{"compound": "AuSnIrS3", "space_group": "Cmcm", "system": "(011) surface, ending in S over S and SnS", "method": "DFT (r2SCAN)", "surface energy γ [J/m^2]": 0.43}
{"compound": "Mg3HgSe4", "space_group": "Pmn21", "system": "(010) surface, ending in MgHgSe2 over Mg2Se2, from the bulk band edges", "method": "r2SCAN+rVV10", "ionization potential [eV]": 6.45}
{"compound": "AlAs", "space_group": "F-43m", "system": "Mn migration by the interstitial mechanism, zinc-blende, charge +2, unpaired electrons: 5", "method": "DFT (r2SCAN)", "Em (3D) [eV]": 0.90}
{"compound": "Nb2C", "space_group": "Pbcn", "system": "(001) surface, ending in Nb over C", "method": "DFT (r2SCAN)", "surface energy γ [J/m^2]": 3.32}
{"compound": "V0.25Nb0.75", "space_group": "Im-3m", "system": "random substitutional alloy", "method": "DFT (r2SCAN)", "average NN distance d(Nb–Nb) [Å]": 2.83, "average nearest-neighbor distance d(Nb–V) [Å]": 2.78, "average NN distance d(V–V) [Å]": 2.71}
{"compound": "L10 NiCu", "system": "dilute Si dopant", "method": "DFT (r2SCAN)", "remark": "it replaces Cu", "solution energy at the solubility limit [eV]": -0.07, "solute-induced volume change [Å³ per solute atom]": -0.9}
{"compound": "InAlSb2", "space_group": "I-42d", "system": "interstitial H, in the growth that favours it most", "method": "r2SCAN+rVV10 with HSE06 band edges", "energy of defect formation with the Fermi level at the gap centre [eV]": 1.73}
{"compound": "PtSnTe", "space_group": "P213", "system": "(210) facet, Te termination above Pt, from the bulk band edges", "method": "hybrid DFT (HSE06)", "electron affinity χ [eV]": 4.72}